Computed values

Task: estimate the RPBE//rev-vdW-DF2 result for the dissociation AlH(acac)* → AlH* + acac* on the Al/Sc-terminated Al3Sc(111) surface (acac: acetylacetonate) (remark: DFT didn't follow the whole path).
Answer: Ea from the adsorbed reactant 1.50 eV

Task: estimate the r2SCAN on r2SCAN+rVV10 geometries result for a surface Co atom (bonded to 7 Si, and to Zr of the adsorbate; 0.6 Å below the adsorbate-free surface's top heavy atom; one of 3 alike) beside reacted ZrCl4 (split into Cl3Zr (on Co and Si) and Cl (on Co and Si)) on clean CoSi2(111) surface with Si–Co–Si trilayer termination (coverage 0.91 per nm²) (remark: other products may be lower).
Answer: ground-state q_Bader(Co) -1.09 e, Bader charge of Co with the core hole (hole charge included) -0.80 e and range of initial-state Co 2p3/2 core-level shifts among like atoms (max − min) 0.07 eV

Task: estimate the r2SCAN+rVV10 result for rs-AlN with 16.7 cation% Ga (stress-free, one quasi-random Al40Ga8N48 cell).
Answer: average AIM (Bader) charge of Al 2.54 e, average AIM (Bader) charge of Ga 1.80 e and average AIM (Bader) charge of N -2.42 e

Task: estimate the r²SCAN result for sphalerite-type Al0.67Sc0.33N with Lu occupying 8.33% of the cation sublattice (stress-free, one quasi-random Al28Sc16Lu4N48 cell) (remark: not checked against measurements).
Answer: cell parameter a 4.597 Å

Task: estimate the scalar-relativistic LDA result for an isolated neutral He–Sc atom pair (lowest electronic state found, relative to the separate atoms) (remark: not checked against measurements).
Answer: energy relative to the separated atoms at R = 3.25 Å 0.017 eV and energy relative to the separated atoms at R = 3.5 Å 0.003 eV

Q: What does ωB97X-D3(BJ) give for gaseous Ti(C5Me5)(OMe)2 (name: dimethoxo(pentamethylcyclopentadienyl)titanium)?
A: The zero-point vibrational energy (ZPVE) is 8.381 eV.

Q: What does HSE06 on r2SCAN geometries give for an O atom (bonded to 2 In and 1 Ga; to 2 In and 2 Ga without the defect; 3.34 Å from the defect) at an O vacancy holding two H (charge +2; as one H on metal and a hydroxyl; the missing O was bonded to 1 In, 1 Ga and 1 Zn; nearest metals Ga at 1.8 Å, Zn at 2.1 Å, In at 2.1 Å, Ga at 3.0 Å and Zn at 3.6 Å) in amorphous In-Ga-Zn-O (In:Ga:Zn = 2:1:1) (remark: such values missed their lab check; a learned potential made the glass; includes a lasting rearrangement of the glass; the sign means little, as η is near 1)?
A: The C_Q (e²qQ/h) of ¹⁷O is -3.81 MHz.

Task: estimate the r2SCAN on r2SCAN+rVV10 geometries result for an O atom (in C4H12NO3Si; bonded to 2 O) of the adsorbed product of the step O-SiMe2(NMe2)* + O3 → O-SiMe(NMe2)(CH2-OOOH)* (earlier: SiMe2(NMe2)2 binds at O-H and loses NMe2 as HNMe2) on low-cristobalite SiO2 (101) facet terminated by single silanols at 4.9/nm² (coverage 0.61 per nm²) (remark: the product may have lower forms; less sure, as electrons probably drifted into a level that the hole pulls down).
Answer: Bader charge of O with the core hole (hole charge included) 0.01 e and ΔN_Bader of the adsorbate (core-hole state minus ground state, overestimates charge transfer) 0.10

Task: estimate the r2SCAN with half a core hole result for an O atom (neighbours Ga at 1.89 Å (which has 4 O), Zn at 2.02 Å (4 O), In at 2.24 Å (6 O), In at 2.42 Å (5 O); 2.7 Å from the defect) at an O vacancy (charge 0; the missing O was bonded to 4 In; nearest metals In at 1.7 Å, In at 1.9 Å, In at 2.1 Å, In at 2.6 Å and Zn at 3.2 Å) in amorphous In-Ga-Zn-O (In:Ga:Zn = 5:1:3) (1 eV broadening, energy scale calibrated to ZnO's measured peak) (remark: such values missed their lab check; a learned potential made the glass; it may ionize in a larger cell).
Answer: O K-edge XANES onset energy at σ = 0.25 Mb 531.73 eV, absorption-weighted mean photon energy ⟨E⟩ at the O K edge from 528 to 548 eV 538.53 eV, O K-edge XAS peak position (1st of 2 peaks) 534.4 eV and energy of the 2nd of 2 peaks in the O K-edge XANES 536.6 eV

Task: estimate the RPBE on rescaled r2SCAN geometries result for a free-standing 1.07 nm diameter [001] nanowire of NiSi (Pnma) (42 atoms per repeat, as Ni21Si21) (remark: this method missed its lab check on elements' work functions; partly reconstructed from the ideal cut).
Answer: work function Φ 4.45 eV

Q: What does r2SCAN+rVV10 give for the reaction Cl* + H* → HCl(g) (recombinative desorption) at the two atoms of one dimer (Si-Cl and Si-H) on H-terminated Si0.5Ge0.5(001)-(2×1) apart from the reaction site, pseudomorphically strained to Si (−2.0%) (2.36 nm² cell) (remark: this method missed its lab check on barriers; no saddle was found; one random arrangement of the alloy)?
A: The forward activation energy is 3.02 eV.

Q: What does B2GP-PLYP-D3(BJ)//ωB97X-D3(BJ) give for dissociative electron attachment to gas-phase SeO(OH)2 producing SeO(OH)⁻ and OH (remark: not checked against measurements)?
A: The thermodynamic energy threshold E_thr at 0 K is 1.39 eV.

Task: estimate the RPBE ΔSCF on r2SCAN+rVV10 geometries result for a Mo atom (in Cl3MoO; bonded to O and 3 Cl, and to 3 Cu of the surface) of reacted MoOCl4 (split into Cl3MoO (on Cu) and Cl (on Cu)) on bare Cu(111) (coverage 1.14 per nm²) (remark: not checked against measurements; other products may be lower; less sure for a transition metal in a compound).
Answer: Mo 3d5/2 XPS chemical shift with respect to Mo bound to O and 4 Cl in gas-phase MoOCl4, aligned to the vacuum level by adding the adsorbate-free surface's work function -6.02 eV

Q: What does r2SCAN with semicore states give for an O atom (bonded to 3 In and 1 Zn at 2.08 to 2.21 Å) in amorphous In-Ga-Zn-O (In:Ga:Zn = 4:1:1) (defect-free, quenched sample 3) (remark: such values missed their lab check; a learned potential made the glass)?
A: The C_Q (e²qQ/h) of ¹⁷O is 2.41 MHz.

Task: estimate the HSE result for Mg2Cu (Fddd) (with a the shortest axis and c the longest) (remark: not checked against measurements).
Answer: ρ₀λ product along a (constant mean free path approximation) 11.8 ×10⁻¹⁶ Ω m², b-axis ρ₀λ figure of merit in the constant-mean-free-path approximation 14.2 ×10⁻¹⁶ Ω m², ρ₀λ product along c (constant mean free path approximation) 16.7 ×10⁻¹⁶ Ω m² and (ρ₀λ)_avg, average over transport directions, constant mean free path 14.0 ×10⁻¹⁶ Ω m²

Task: estimate the scalar-relativistic ωB97M-V result for an isolated neutral C–Os atom pair (lowest electronic state found, relative to the separate atoms) (remark: not checked against measurements; lacks spin-orbit coupling, which matters here).
Answer: energy relative to the separated atoms at R = 1.4 Å -3.416 eV and energy relative to the separated atoms at R = 1.5 Å -5.238 eV

Task: estimate the optB88-vdW//r2SCAN+rVV10 result for the reaction RuO4 → RuO3* + O* at a full inhibitor layer of trichloro(propyl)silane (bound by Si(nPr)Cl3 → SiC3H7Cl2* + Cl*; 1.7 per nm²) on bare TiN(100) (1.78 nm² cell) (remark: not checked against measurements; its electronic state is in doubt).
Answer: apparent activation energy relative to the separated reactants -3.91 eV, reaction barrier from the adsorbed state 1.57 eV, transition-state energy difference between the inhibited and uninhibited surfaces (inhibited − uninhibited, each at its best site) 2.16 eV and reaction energy to the adsorbed products, relative to the separated reactants -4.25 eV

Q: What does r2SCAN-D4/SMD//B3LYP-D4 with no outer waters give for the aqueous conversion of [Mo(OH)3(H2O)3]⁺ (distorted octahedral, triplet) to [MoO(OH)(H2O)4]⁺ (octahedral, singlet) (balanced by liquid water) (remark: not checked against measurements)?
A: The standard Gibbs free energy change at 25 °C is 37.3 kJ mol⁻¹.

Q: What does DD-PBE0 give for interstitial O2 in an amorphous In–Ga–Zn oxide with atomic ratio In:Ga:Zn = 3:2:1 (at a site beside a void where it rests at charge 0 as a triplet O2 molecule, with O bonded to no metal, and O bonded to no metal) (remark: a learned potential made the glass; not checked against measurements, and a related check on crystals missed; one site in one model)?
A: The Ec − ε(0/2−) is 0.87 eV, the Ec − ε(0/−) is 0.96 eV and the Ec − ε(−/2−) is 0.79 eV.

Task: estimate the HISS result for an O vacancy holding one H in amorphous In-Ga oxide (In:Ga = 1:2) (mean over sites) (remark: a learned potential made the glass; not checked against measurements; leaves out levels buried in the valence band, so may be too shallow; some of its traps are shallow in r2SCAN, and may ionise in a larger cell).
Answer: filled Kohn-Sham defect level relative to the conduction band minimum, charge -1 -1.75 eV

Q: What does GGA-PBEsol give for LaCoGe3 (I4mm) (r2SCAN structure)?
A: The ⟨vF⟩ is 4.82 ×10⁵ m/s.

Task: estimate the transition-state theory on r2SCAN+rVV10 with PBEsol's prefactor result for a single W atom adsorbed on W(211) (remark: this method missed its lab check on barriers; the program warned about an electronic state; the slab's magnetism may be an artefact).
Answer: surface-diffusion hop rate per path, lowest-barrier direction, 25 °C 0.010 s⁻¹, surface-diffusion hop rate per path, lowest-barrier direction, 100 °C 7.7 s⁻¹, surface-diffusion hop rate per path, lowest-barrier direction, 250 °C 15000 s⁻¹ and surface-diffusion hop rate per path, lowest-barrier direction, 400 °C 960000 s⁻¹

Task: estimate the transition-state theory on PBE0-D3(BJ) result for the gas-phase reaction PMe3 + HF → PMe2F + CH4 (remark: not checked against measurements; the barrier from the reactants' complex may be much higher).
Answer: log10(k′/s⁻¹), with k′ the pseudo-first-order rate constant at 100 Pa co-reactant and 200 °C -23.1, log10(k′/s⁻¹), with k′ the pseudo-first-order rate constant at 100 Pa co-reactant and 300 °C -18.4 and log10(k′/s⁻¹), with k′ the pseudo-first-order rate constant at 100 Pa co-reactant and 400 °C -15.2

Task: estimate the rev-vdW-DF2//r2SCAN+rVV10 result for the reaction In(HCOO)2* + F* + HCOOH(g) → In(HCOO)3* + HF(g) at a top In atom (originally bonded to 6 F) on InF3 (01-12) (1.17 nm² cell) (remark: not checked against measurements; a state may be metastable).
Answer: reaction energy of the ligand's uptake 0.13 eV

Q: What does binary-encounter-Bethe (BEB) theory on Hartree-Fock orbitals with an ωB97M-V threshold give for gaseous BCl2I (name: dichloroiodoborane) (remark: not checked against measurements)?
A: The peak total electron-impact ionisation cross-section is 12.5 Å² and the E(σ_max) for electron-impact ionization is 64 eV.

Q: What does r2SCAN ΔSCF on r2SCAN+rVV10 geometries give for a C atom (bonded to 2 H and 2 C; C-C 1.52 Å) of intact adsorbed BuSH on Mo(110), with half a layer of O in threefold hollows (2×1) (coverage 0.89 per nm²) (remark: not checked against measurements; at best metastable, as a reacted form is lower; the hole is probably overscreened in this small cell)?
A: The core-level C 1s binding-energy shift (relative to C bonded to 2 H and 2 C in gaseous BuSH, 1.52 and 1.53 Å from its heavy neighbours, after adding the adsorbate-free surface's work function) is -0.62 eV and the final-state (screening) part of the C 1s shift (relative to C bonded to 2 H and 2 C in gaseous BuSH, 1.52 and 1.53 Å from its heavy neighbours, after adding the adsorbate-free surface's work function) is -1.58 eV.

Task: estimate the scalar-relativistic r2SCAN result for an isolated pair of neutral Ga and Ta atoms (lowest electronic state found, spin-unrestricted).
Answer: ⟨S²⟩ at 2.4 Å 6.07

Q: What does B2GP-PLYP-D3(BJ)//ωB97X-D3(BJ) give for the gas-phase dissociative ionization e⁻ + ScEtCl2 → ScCl2 + C2H5⁺ + 2 e⁻ (remark: not checked against measurements)?
A: The thermodynamic energy threshold E_thr at 0 K is 11.10 eV.

Q: What does RPBE//r2SCAN+rVV10 give for the reaction CH3* + H* → CH4(g) (recombinative desorption) at two bonded surface atoms (Ga-CH3 and N-H) on otherwise clean GaN(10-10), with one Al atom in the nearest like top site that isn't bonded to the site (1.32 nm² cell) (remark: not checked against measurements)?
A: The reaction energy including product desorption is 1.11 eV, the surface reaction energy excluding product desorption is 1.22 eV and the energy cost of desorbing the gaseous product from the surface is -0.11 eV.

Task: estimate the RPBE result for a regular Al-O bond near the interface of amorphous Al2O3 on β-Ga2O3(-201) (1.7 Å into the amorphous Al2O3 from interface 1, total charge 0, reaction: among the atoms of Al-O + H2, a step that breaks Al-O and forms Al-H) (remark: one path at one site in one model; a more direct path may be much lower; an end point may not be fully relaxed; not checked against measurements).
Answer: TS energy referenced to the separated reactants, neutral site and gas-phase H2 3.09 eV

Q: What does ωB97M-V//r2SCAN+rVV10 give for the reaction AsH3 → AsH2* + H* (with the H going to the surface's N or O, opening one of the surface's Si-N bonds) on amorphous Si2N2O with 1.7 NH2, 3.4 OH and 3.4 NH per nm² (1.18 nm² cell) (remark: not checked against measurements; its edge-sharing tetrahedra may be unusually reactive; one patch of a glass that a learned potential made; the slab has a lower form)?
A: The reaction energy to the adsorbed products relative to the separated reactants (annealed surface) is -0.13 eV.

Q: What does r²SCAN give for a Fe dopant on a Zn site (Fe_Zn) in sphalerite ZnSe?
A: The no. of unpaired e⁻ (charge +1) is 5, the no. of unpaired e⁻ (charge 0) is 4, the no. of unpaired e⁻ (charge -1) is 3, the local magnetic moment on the Fe atom in charge state +1, within its PAW sphere is 3.73 μB, the local magnetic moment on the Fe atom in charge state 0, within its PAW sphere is 3.44 μB and the local magnetic moment on the Fe atom in charge state -1, within its PAW sphere is 2.75 μB.